Calculated properties

formula	symmetry	case	functional	remark	result
Mo$_5$Nb$_4$Ti	P4/mmm	-	HISS	-	computed E$_{gap}$ 0.0 eV
In$_6$P$_5$As	Pmm2	neutral P vacancy (site 1 of 3), 24-atom supercell, referenced to the pure elements	HSE	doubtful: it includes the strain energy of another functional's geometry	energy of formation 3.0 eV
Ba2NiF6	P-3m1	(10-10) surface, 9.9 Å film	HSE	-	computed E$_{gap}$ 5.4 eV
(100)-oriented CuIr$_8$ surface	I4/mmm	d$_{slab}$ = 16.2 Å	DFT-LDA	-	DOS within ~0.2 eV of E$_F$ 1.289 states/eV per atom
Ti3Te	Pm-3m	(111) surface, 14.1 Å film	r²SCAN	-	DOS within ~0.2 eV of E$_F$ 1.141 states/eV per atom
Ga$_2$TiHf$_3$Si$_4$	Cm	-	BEEF-vdW	-	DOS within ~0.4 eV of E$_F$ 0.464 states/eV per atom; mixing energy relative to Hf$_2$GaSi$_2$ and Ti$_2$GaSi$_2$ in the Immm structure 9.773 meV atom⁻¹
(10$\bar{1}$1)-oriented Ag$_2$Pt$_3$ surface	P$\bar{3}$m1	d$_{slab}$ = 9.4 Å	PET-MAD-S 1.6 (machine-learned potential)	-	surface energy 1.5 J/m2
MnPbNa$_2$Br$_6$	R3	neutral Br vacancy (site 1 of 2), 30-atom host supercell	r²SCAN	-	average displacement of first-nearest-neighbor atoms away from the defect site 0.072 Å; maximum host-atom displacement Δr$_{max}$ 0.426 Å